## hexagonal hafnium carbide (P63mc, no. 186)
GW (G0W0@PBE) results
theoretical band gap: 1.1 eV

## trigonal WMo3Se2Te6 (P3m1, no. 156), under uniaxial strain of +3% in the [1-100] direction
vdW-DF-C09 results
hole mass (harmonic mean over directions): 1.364 m_e

## TaNb3P4 (P1), C2 order
GGA-PBEsol results
volume: 16 Å³/atom

## tetragonal SrSnSe2 (P4/mmm, no. 123)
GGA-PBE results
energy relative to the R-3m order: -38.15 meV/atom

## RuCoNiSi6 (P3m1), -2.25% uniaxial strain along [0001], other dimensions held
vdW-DF-C09 results
theoretical band gap: 0.0 eV

## monoclinic GeZr2O6 (C2, no. 5)
GGA-PBE results
density: 3.034 g/cm³
mean distance to the nearest neighbour: 1.850 Å
lattice constant a: 9.872 Å
lattice constant b: 6.100 Å
lattice constant c: 6.390 Å
β of the conventional cell: 92.80 °

## hexagonal NbReTe4 (P-6m2, no. 187)
GGA-PBE results
remark: doubtful: it includes the strain energy of another functional's geometry
formation energy: -0.1 eV/atom

## monoclinic Hf2Zr2S7Se (Cm, no. 8)
GGA-PBEsol results
remark: doubtful: the gap is so narrow that the bands may be inverted
mean electron effective mass: 0.21 m_e

## monoclinic Ge4S2SeTe (Cm, no. 8)
PET-OMAD-S (machine-learned potential) results
volume: 22 Å³/atom

## KMgAs (P4/nmm)
PET-OMat-S (machine-learned potential) results
volume: 28 Å³/atom

## orthorhombic AlTaS4 (Cmmm, no. 65), under uniaxial strain of -2% in the [100] direction
revPBE results
density of states within about 0.2 eV of the Fermi level: 0.154 states/eV per atom

## anatase titanium dioxide (I41/amd, no. 141), under uniaxial strain of -2.4% in the [001] direction
GGA-PBEsol results
energy relative to the unstrained cell: 2.338 meV/atom
uniaxial stress, positive in tension: -2.696 GPa